Simulation summary

Within optB88-vdW//rev-vdW-DF2, the reaction Al(N(CH3)2)3* → Al(N(CH3)2)2* + N(CH3)2* on Al/Sc-terminated Al3Sc(111) precovered with 6.9 Cl per nm² (2.03 nm² cell) (remark: the same calculation in rev-vdW-DF2 missed its lab check on clean surfaces' barriers) is found to have a saddle-point energy with respect to the gaseous reactant of -0.78 eV and a ΔΔE_TS (covered − clean, each vs. gas phase) of 0.82 eV.
Within RPBE//rev-vdW-DF2, CHOH adsorbed on the (101̄5) surface of ruthenium precovered with 0.6 p-cymene per nm² (1.69 nm² cell, cymene: p-cymene) (remark: the same calculation in rev-vdW-DF2 missed its lab check on clean surfaces; the search may have missed a lower arrangement of the layer; the clean surface's cell may differ in width) is found to have an adsorption energy difference from the bare surface (positive if weaker) of -0.07 eV.
Y on Al's site next to Zn on Al's site in alpha-Al2O3 (R-3c) (charge +1, spin 1, about C1 symmetry, nucleus: O with 2 Al at 1.89 to 1.91 Å, 1 Zn at 2.05 Å and 1 Y at 2.12 Å, 2.61 Å from the atom with the most spin) was studied in DD-PBE0 on HSE06 geometries, where its ¹⁷O isotropic hyperfine coupling constant equals -32.6 MHz, its A_dip(¹⁷O) (A∥ = A_iso + 2A_dip) equals -17.4 MHz and its N↑ − N↓ in the atom's Voronoi cell equals 0.221 electrons.
An O atom (neighbours Ga at 1.81 Å (which has 4 O), Ga at 1.94 Å (6 O), Ga at 1.98 Å (5 O)) in amorphous In-Ga-Zn-O (In:Ga:Zn = 1:4:1) (pristine, quenched model 1, 1 eV broadening, energies calibrated against the measured ZnO peak) was studied in LAK with a full core hole on r2SCAN geometries (remark: such values missed their lab check; a learned potential made the glass), where its oxygen K-edge XAS onset (0.25 Mb cross-section threshold) equals 532.44 eV, its centre of gravity of the oxygen K-edge X-ray absorption spectrum over 528–548 eV equals 538.83 eV, its position of the 1st of 3 absorption peaks at the O K edge equals 534.6 eV, its E_peak (O K-edge XAS, 2nd of 3 peaks) equals 539.2 eV and its E_peak (O K-edge absorption, peak 3 of 3) equals 540.9 eV.
Within HSE06-D3(BJ)//r2SCAN+rVV10 with a ωB97M-V cluster correction, the etch step (*Ge)2(*GeH)GeF + HF(g) + H2O(g) → (*Ge)2GeF2 + *GeH2 + H2O(g) (HF breaking the Ge-Ge dimer bond, with H2O as the proton's relay) on Ge(100)-2×1 with the dangling bond of every dimer atom saturated by one H (periodic slab with a lateral area of 1.28 nm²) (remark: r2SCAN+rVV10 missed its lab check on barriers) is found to have a barrier height ΔE‡ above the adsorbed pre-reaction complex of 1.46 eV.
the reaction cyclo[CH₂CH₂CH₂CH₂CH₂CH₂CHCH]* → cyclo[CH₂CH₂CH₂CHCH₂CH₂CHCH]* + H* on Al/Cu-terminated θ-CuAl₂(101) was studied in RPBE//rev-vdW-DF2, where its saddle-point energy with respect to the gaseous reactant equals 2.01 eV.
Within r²SCAN, a complex of a C-for-N substitution and a C-for-N substitution in wurtzite aluminum nitride (most stable geometry for each charge state) (remark: not checked against measurements) is found to have a relaxation volume in charge state -1 with the Fermi level at the valence band maximum of 7.7 Å3, a trace of the relaxation volume tensor for q = -1, EF at the CBM of 0.9 Å3, a dΔE_f/dε for (001) in-plane biaxial strain (positive in tension), q = -1, εF = 0 at the VBM of -313 meV/%, a minimum ∂E_form/∂ε over orientations, uniaxial tension along [100] with lateral relaxation, charge state -1, Fermi level at Ev of -119 meV/% and a strain coefficient of the formation energy (tension positive) for uniaxial loading along [100] with free lateral relaxation, most positive over orientations, charge -1, Fermi level at EV of -108 meV/%.
A complex of a Li-for-Zn substitution and Li in an interstitial position in zincite (zinc oxide) (charge 0, Cs symmetry, local vibrational mode: the 5th highest of 8, shared by the defect's Li and Li, in a phonon gap) was studied in r²SCAN (remark: the structure may be metastable in r2SCAN), where its angle between the c axis and the displacement of the defect Li atom with the shorter nearest-O distance equals 90 deg.
Within r²SCAN, an In atom (bonded to 6 O at 2.08 to 2.34 Å) in amorphous indium-gallium oxide (3:1 In:Ga) (non-defective cell, melt-quench realization 6) (remark: such values missed their lab check, which had only other elements; a learned potential made the glass) is found to have a ¹¹⁵In quadrupolar coupling constant C_Q of 115 MHz and an electric field gradient asymmetry parameter of 0.75.
The Zr vacancy in zircon (ZrSiO₄) (spin magnetic moments of 1 and 0 μB in charge states -3 and -4, respectively) was studied in HISS (remark: one charge is never the lowest (negative U); such values missed their lab check), where its FWHM at 0 K of the luminescence from electron capture by a centre of charge -3 equals 0.71 eV.
The reaction SiH2Cl* + H* → SiH2* + HCl(g) (elimination from an adsorbed fragment; the group's Cl leaves with the other site's H, and its Si atom bonds to that site) at an atom of a step's edge and a top atom bonded to it (Si-SiH2Cl and C-H) on otherwise H-passivated 4H-SiC(0001̄) surface with bilayer-high steps (2.62 nm² slab cell) was studied in HSE06-D3(BJ)//r2SCAN+rVV10 (remark: not checked against measurements), where its reaction energy ΔEr to the isolated products equals 3.08 eV, its energy of reaction to the adsorbed products (desorption not included) equals 2.73 eV and its energy cost of desorbing the gaseous product from the surface equals 0.35 eV.
The band of the O-H stretch of OH bonded to Hf and Si (one mode per cell) at the reacting site before the step O-Hf(OMe)3* + H2O → O-Hf(OH)(OMe)2* + MeOH (earlier: Hf(OMe)4 monomer binds at O-H and loses OMe as MeOH) on OH-terminated α-cristobalite SiO₂(101) with 4.9 single Si-OH groups per nm² (lateral cell size 1.6 nm²) was studied in rev-vdW-DF2 (remark: not checked against measurements), where its out-of-plane IR intensity per cell equals 13 km/mol.